Simulation summary

[r2SCAN-D4//ωB97X-D3(BJ)] gas-phase dissociative ionization e⁻ + RhCp(thf) → RhCp + THF⁺ + 2 e⁻, thf: tetrahydrofuran (remark: not checked against measurements): thermochemical threshold E_th(0 K) = 9.82 eV
[CCSD(T)//ωB97X-D3(BJ)] gas-phase dissociative electron attachment e⁻ + AcOEt → CH3CHOC(O)CH3⁻ + H, parent molecule: ethyl acetate (remark: not checked against measurements): thermochemical threshold E_th(0 K) = 3.72 eV
[r2SCAN-D4//ωB97X-D3(BJ)] gas-phase negative ion formation via e⁻ + SiCl2I → SiClI + Cl⁻ (remark: not checked against measurements): thermochemical threshold E_th(0 K) = -0.40 eV
[PBE0-D3(BJ)//ωB97X-D3(BJ)] gas-phase ion-pair formation e⁻ + SiH3(iPr-amd) → SiH2(iPr-amd)⁺ + H⁻ + e⁻, iPr-amd: N,N'-diisopropylacetamidinato (remark: not checked against measurements): thermochemical threshold E_th(0 K) = 7.20 eV